Calculated properties

## Nb2V3Ru (Cmmm)
PET-OMAD-S (machine-learned potential) results
transverse wave speed c_T in a polycrystalline solid: 2.588 km s⁻¹
elastic-constant Debye temperature T_D: 356.4 K

## ordered Cd₀.₈Mg₀.₂S₀.₆Te₀.₂Se₀.₂ (#8)
SevenNet-0 (machine-learned potential) results
transverse wave speed c_T in a polycrystalline solid: 1.728 km s⁻¹
elastic-constant Debye temperature T_D: 190.4 K

## ordered Na₀.₅Li₀.₅VSe₁.₅S₀.₅ (#12)
DFT-PBEsol results
transverse wave speed c_T in a polycrystalline solid: 3.135 km s⁻¹
elastic-constant Debye temperature T_D: 403.5 K

## V-Ru-Co compound V₄Ru₃Co (#123)
DFT-PBEsol results
transverse wave speed c_T in a polycrystalline solid: 2.995 km s⁻¹
elastic-constant Debye temperature T_D: 429.9 K

## V-Fe-Pd-Pt compound VFe₂PdPt₅ (#42)
MACE-MPA-0 (machine-learned potential) results
transverse wave speed c_T in a polycrystalline solid: 2.372 km s⁻¹
elastic-constant Debye temperature T_D: 324.2 K

## YGa₃Cu₄O₈ (yttrium gallium copper oxide) (#12)
SevenNet-l3i5 (machine-learned potential) results
transverse wave speed c_T in a polycrystalline solid: 2.824 km s⁻¹
elastic-constant Debye temperature T_D: 408.7 K

## Ba₃Ca₃AsP₅ (#146)
DFT-r2SCAN results
transverse wave speed c_T in a polycrystalline solid: 2.783 km s⁻¹
elastic-constant Debye temperature T_D: 297.6 K

## Ti10Zn8AlGa (I4/mmm)
PET-OMat-S (machine-learned potential) results
transverse wave speed c_T in a polycrystalline solid: 2.754 km s⁻¹
elastic-constant Debye temperature T_D: 367.0 K